When an N dangling bond (backed by two Si) near the interface of Si3N4 on the polar faces of GaN (3.3 Å into the amorphous Si3N4 from interface 2, the N face, (000-1), of GaN against Si3N4, total charge 0, reaction: N• + H2 → N-H + H) is calculated with LC-ωPBE (remark: one path at one site in one model; not checked against measurements), the reaction energy referenced to isolated reactants, with the products fully separated is -0.05 eV.
We ran DFT-HSE06 on a Si dangling bond (backed by three O) near the interface of SiO2 on Si(001) (model 4) (3.3 Å into the amorphous SiO2 from interface 1, total charge 0, reaction: Si• + HF → Si-F + H) (remark: one path at one site in one model; not checked against measurements) and found that its reaction energy referenced to isolated reactants, with the products fully separated is -0.96 eV.
When a germanium dangling bond with two Si back-bonds and one Ge back-bond near the SiO$_{2}$/Si$_{0.25}$Ge$_{0.75}$(001) interface, Si$_{0.25}$Ge$_{0.75}$ relaxed (1.4 Å into the Si0.25Ge0.75 from interface 1, total charge 0, reaction: Ge• + HCl → Ge-Cl + H) is calculated with HISS (remark: one path at one site in one model; not checked against measurements), the reaction energy referenced to isolated reactants, with the products fully separated is 1.53 eV.
We ran LC-ωPBE on O_2Ge≡Si• near the interface of SiO$_{2}$ on Ge(001) (1.1 Å into the amorphous SiO2 from interface 2, total charge 0, reaction: Si• + HF → Si-F + H) (remark: one path at one site in one model; not checked against measurements) and found that its reaction energy referenced to isolated reactants, with the products fully separated is -0.69 eV.